Computed values

Compound	Space group	System	Functional	Remark	Result	observed
tungsten ditelluride	-	freestanding sheet, in-plane strain: -1.5%, biaxial	PBE+SOC	-	calculated band-gap energy 0.9 eV	-
Sn₂GePb	No. 156	-	rSCAN	doubtful: it includes the strain energy of another functional's geometry	formation energy per atom 0.1 eV/atom	-
L12 MnNi₃	-	-	DFT-LDA	-	density of states within about 0.2 eV of the Fermi energy 1.012 states/eV per atom; DOS spin polarization near E_F -7.42 %; max. atomic spin moment m_s 3.429 Bohr magnetons	ordered moment = 3.2 μB (for Mn, ordered alloy)
NaLiY₂Se₄	No. 8	-	r2SCAN meta-GGA	-	mean atomic volume 24 Å³/atom	-